DFT results

Task: estimate the rev-vdW-DF2 result for splitting of CHCHO* into co-products HCO* and CH* on the (321) face of molybdenum (remark: not checked against measurements).
Answer: surface reaction energy ΔE, each adsorbate in its own cell -0.09 eV

Task: estimate the ωB97M-V//r2SCAN+rVV10 result for the reaction C4H12NOSi* + H2 → C4H13NOSi + H* at a full inhibitor layer of bis(dimethylamino)dimethylsilane (bound by SiMe2(NMe2)2 + H* → SiC4H12N* + C2H7N; 2.3 per nm²) on hydroxylated monoclinic ZrO2(-111) with 4.5 bridging OH nm⁻² (1.33 nm² cell) (remark: r2SCAN+rVV10 missed its lab check on layers' densities and losses; other bonds change too).
Answer: ΔEr for non-interacting reactants going to non-interacting products 2.90 eV and desorption energy of the gaseous by-product 1.39 eV

Q: What does r2SCAN+rVV10 give for the reaction Ga-O + H2O → Ga-OH + H-O of one molecule with one Ga-O bond in Ga2O3 in the amorphous state (at one 1.82 Å bond picked as typical, with the attacked Ga bonded to 4 O, and the leaving O to 3 Ga at angles of 119° and 133° to the bond) (remark: this method missed its lab check on reaction energies; a learned potential made the glass; other bonds change too; the search is unsure in glasses with a metal; the attacked bond doesn't fully break)?
A: The reaction energy relative to the gas-phase molecule and the pristine glass (negative = exothermic) is -0.35 eV.

Q: What does RPBE//rev-vdW-DF2 give for the step in which adsorbed AlH3 and adsorbed NiCl2 react to give adsorbed AlH3Cl and adsorbed NiCl on Al/Ni-terminated NiAl(110) (remark: this method puts whole depositions too far uphill)?
A: The surface reaction energy ΔE, each adsorbate in its own cell is -0.54 eV.

Task: estimate the RPBE//rev-vdW-DF2 result for the reaction Zn(C2H5)(acac)* → Zn(acac)* + C2H5* on Ir(111) (acac: acetylacetonate) (remark: this method puts whole depositions too far uphill).
Answer: surface reaction energy ΔE, each adsorbate in its own cell -0.32 eV

Task: estimate the rev-vdW-DF2 result for the reaction Ti(N(CH3)2)3* → Ti(N(CH3)2)2* + N(CH3)2* on Si-terminated C49-TiSi2(021) (axes a < c < b) (remark: this method puts whole depositions too far uphill).
Answer: surface reaction energy ΔE, each adsorbate in its own cell -0.64 eV

Task: estimate the ωB97M-V//r2SCAN+rVV10 result for the reaction OH* + EtOH → OEt* + H2O (EtOH = ethanol) on OH-terminated amorphous Al2O3 (7.2 OH nm⁻²) (1.11 nm² cell) (remark: not checked against measurements; one patch of a glass that a learned potential made; the slab has a lower form).
Answer: ΔE, separated reactants → adsorbed products -0.58 eV, ΔEr for non-interacting reactants going to non-interacting products -0.08 eV and desorption energy of the gaseous by-product 0.49 eV

Q: What does r2SCAN+rVV10//rev-vdW-DF2 give for the reaction cyclo[CCH2CHCHCHCHCHCH]* → cyclo[CCH2CCHCHCHCHCH]* + H* on Si-terminated PtSi(011) (axes b < a < c) (remark: not checked against measurements)?
A: The surface reaction energy ΔE, each adsorbate in its own cell is 0.29 eV.

Task: estimate the r2SCAN+rVV10//rev-vdW-DF2 result for the reaction Ru(dmbd)* + O* → Ru(CH3C(CH)C(CH2)CH3)* + OH* on Ru(10-11) (dmbd: 2,3-dimethylbutadiene) (remark: this method puts whole depositions too far uphill).
Answer: surface reaction energy ΔE, each adsorbate in its own cell 0.16 eV

Q: What does RPBE//r2SCAN+rVV10 give for the reaction PH3(g) → PH2* + H* (dissociative adsorption) at the two atoms of one dimer (bare As and bare As) on pristine GaAs(001) c(4×4)β (the dimer is the middle one of its block, 1.28 nm² cell) (remark: not checked against measurements; other bonds change too)?
A: The reaction energy ΔE, separated reactants → product is 1.47 eV.

Q: What does optB88-vdW//rev-vdW-DF2 give for the decomposition step of surface-bound cyclic CH(O)CH2CHCHCHCH2CH2CH to cyclic CH2CH2CHCHCH2CHCHCH plus adsorbed O on Cu(111) (remark: not checked against measurements)?
A: The surface reaction energy ΔE, each adsorbate in its own cell is -0.20 eV.

Q: What does optB88-vdW//rev-vdW-DF2 give for SiH3N(CH3)2* dissociation to N(CH3)2* + SiH3* on Si-terminated MoSi2(112) (tetragonal phase) (remark: not checked against measurements)?
A: The surface reaction energy ΔE, each adsorbate in its own cell is -0.54 eV.

Task: estimate the rev-vdW-DF2 result for the dissociation of SiClN(C(CH3)(NCH3))(CH3)* into Me-amd* and SiCl* on the Si-terminated IrSi(011) surface (axes b < a < c) (Me-amd: N,N'-dimethylacetamidinate) (remark: not checked against measurements).
Answer: surface reaction energy ΔE, each adsorbate in its own cell 0.49 eV

Task: estimate the r2SCAN+rVV10//rev-vdW-DF2 result for the elementary step H2O2* → 2OH* on the Rh(111) surface (remark: not checked against measurements; the slab's lower magnetic state isn't used).
Answer: surface reaction energy ΔE, each adsorbate in its own cell -3.21 eV

Task: estimate the rev-vdW-DF2//r2SCAN+rVV10 result for the etch step (*Si)GeF3 + F(g) → *Si• + GeF4(g) (F• breaking the last Ge-Si back bond, from the Ge side; once the site has reacted with 2 F2; Ge in place of the reacting Si atom) on Si(100)-(2×1), with one F on each dimer atom (1.18 nm² cell) (remark: not checked against measurements).
Answer: energy change of reaction, separated reactants to products after desorption -2.98 eV

Task: estimate the RPBE//rev-vdW-DF2 result for the reaction CH3C(CH2)NCCHN* → CH3C(CH)NCCHN* + H* on Al/Co-terminated CoAl(110) (remark: not checked against measurements).
Answer: surface reaction energy ΔE, each adsorbate in its own cell -0.43 eV

Task: estimate the r2SCAN+rVV10//rev-vdW-DF2 result for the reaction CH2C(C)CH* → CH2CC* + CH* on Al-terminated RuAl(100) precovered with 1.9 tmm per nm² (1.07 nm² cell, tmm: trimethylenemethane) (remark: not checked against measurements).
Answer: surface reaction energy ΔE, each adsorbate in its own cell 0.08 eV

Q: What does r2SCAN+rVV10//rev-vdW-DF2 give for the reaction Al(CH3CH(CH2)CH3)2(Cp)* → Al(CH3CH(CH2)CH3)(Cp)* + CH3CH(CH2)CH3* on Al-terminated θ-CuAl2(001) (remark: this method puts whole depositions too far uphill; a bond is so stretched that an adsorbate may be little more than its pieces)?
A: The surface reaction energy ΔE, each adsorbate in its own cell is -0.24 eV.

Q: What does PBE0-D3(BJ) on r2SCAN+rVV10 geometries give for the reaction Si-N + NH3 → Si-NH2 + H-N of one molecule with one Si-N bond in Si2N2O in the amorphous state (lowest found in a search over such bonds) (remark: the same calculation in r2SCAN+rVV10 missed its lab check on reaction energies; a learned potential made the glass)?
A: The reaction energy relative to the gas-phase molecule and the pristine glass (negative = exothermic) is -1.28 eV.

Task: estimate the optB88-vdW//r2SCAN+rVV10 result for the reaction MoO2Cl2 → MoO2Cl* + Cl* on bare tetragonal W2N(001), of the β-Mo2N type (1.46 nm² cell) (remark: not checked against measurements; its electronic state is in doubt; the product is barely a minimum; the slab has a lower form).
Answer: ΔE, separated reactants → adsorbed products -5.62 eV

Q: What does r2SCAN+rVV10 give for the reaction Hf(NMe2)4 → HfC8H24N4(H)* (in which the surface's O-H bond parts, with what it took from the surface in brackets; Hf(NMe2)4 = tetrakis(dimethylamido)hafnium) at a full inhibitor layer of bis(dimethylamino)dimethylsilane (bound by SiMe2(NMe2)2 + H* → SiC4H12N* + C2H7N; 1.7 per nm²) on OH-terminated amorphous HfO2 (6.7 OH nm⁻²) (1.19 nm² cell) (remark: not checked against measurements; a product has no bond to the surface, and might desorb; one patch of a glass that a learned potential made)?
A: The ΔE, separated reactants → adsorbed products is -0.34 eV.

Task: estimate the optB88-vdW//r2SCAN+rVV10 result for the reaction WF6 → WF5* + F* at a full inhibitor layer of acetylacetone (enol) (bound by Hacac → C5H7O2* + ½ H2; 3.4 per nm²), less one molecule per cell, on clean TiN (100) facet (1.78 nm² cell) (remark: not checked against measurements).
Answer: ΔE, separated reactants → adsorbed products -3.32 eV

Q: What does r2SCAN+rVV10 give for the reaction O-H* + HfI4 → O-HfI3* + HI at a full inhibitor layer of butylphosphonic acid (bound by BuPO3H2 + OH* → PC4H10O3* + H2O; 3.4 per nm²), less one molecule per cell, on amorphous SiO2 with 4.1 OH per nm² (1.45 nm² cell) (remark: not checked against measurements; one patch of a glass that a learned potential made; the separated products may be too high; the slab has a lower form)?
A: The ΔEr for non-interacting reactants going to non-interacting products is -0.71 eV.

Task: estimate the r2SCAN+rVV10//rev-vdW-DF2 result for loss of one I atom from adsorbed SiCl2I2 to the surface, forming SiCl2I* and I*, on Si-terminated NbSi2(10-12) (remark: not checked against measurements).
Answer: surface reaction energy ΔE, each adsorbate in its own cell -1.63 eV

Task: estimate the rev-vdW-DF2 result for loss of one O atom from adsorbed MoO2Cl2 to the surface, forming MoOCl2* and O*, on Si-terminated Mo5Si3(110) (remark: this method puts whole depositions too far uphill).
Answer: surface reaction energy ΔE, each adsorbate in its own cell -1.00 eV

Task: estimate the r2SCAN+rVV10//rev-vdW-DF2 result for WBr5* + H* → WBr4* + HBr* on W(110) (remark: this method puts whole depositions too far uphill).
Answer: surface reaction energy ΔE, each adsorbate in its own cell 1.55 eV

Q: What does r2SCAN+rVV10 give for the reaction [C6H6N]* + Ru(tmm)(CO)3 → [C6H6N]Ru(tmm)(CO)2* + CO (Ru(tmm)(CO)3 = tricarbonyl(trimethylenemethane)ruthenium) at a full inhibitor layer of aniline (bound by aniline + OH* → C6H6N* + H2O; 2.7 per nm²) on OH-terminated amorphous TiO2 (4.1 OH nm⁻²) (1.46 nm² cell) (remark: not checked against measurements; one patch of a glass that a learned potential made; the separated products may be too high)?
A: The ΔEr for non-interacting reactants going to non-interacting products is 0.28 eV.

Task: estimate the HSE06-D3(BJ)//r2SCAN+rVV10 result for the reaction N-H* + Ru(tmm)(CO)3 → N-Ru(CO)3(tmm·H)* (Ru(tmm)(CO)3 = tricarbonyl(trimethylenemethane)ruthenium) at a full inhibitor layer of hexafluoroacetylacetone (enol) (bound by Hhfac + NH2* → C5HO2F6* + NH3; 1.7 per nm²) on amorphous Si3N4, surface groups: 4.3 NH2/nm² + 4.3 NH/nm² (1.16 nm² cell) (remark: not checked against measurements; its edge-sharing tetrahedra may be unusually reactive; one patch of a glass that a learned potential made; the slab has a lower form).
Answer: ΔE, separated reactants → adsorbed products 1.20 eV

Q: What does optB88-vdW//rev-vdW-DF2 give for the reaction CHNH* → CH* + NH* on Pt(111) (remark: not checked against measurements)?
A: The surface reaction energy ΔE, each adsorbate in its own cell is -0.24 eV.

Q: What does optB88-vdW//rev-vdW-DF2 give for AlI* + H* → Al* + HI* on Al/Rh-terminated RhAl(110) (remark: this method puts whole depositions too far uphill)?
A: The surface reaction energy ΔE, each adsorbate in its own cell is 1.87 eV.

Task: estimate the RPBE//rev-vdW-DF2 result for the elementary step Co(PF3)4* + * → Co(PF3)3* + PF3* on Si-terminated CoSi2(111) (remark: this method puts whole depositions too far uphill; the surface itself rearranges).
Answer: surface reaction energy ΔE, each adsorbate in its own cell -1.42 eV

Task: estimate the RPBE//rev-vdW-DF2 result for the bond-breaking step that turns adsorbed CH3CH(CH2)NC(CH2)N into adsorbed CH3C(CH2)NC(CH2)N plus hydrogen adatom on Ni/Si-terminated NiSi(111) (remark: not checked against measurements).
Answer: surface reaction energy ΔE, each adsorbate in its own cell 0.20 eV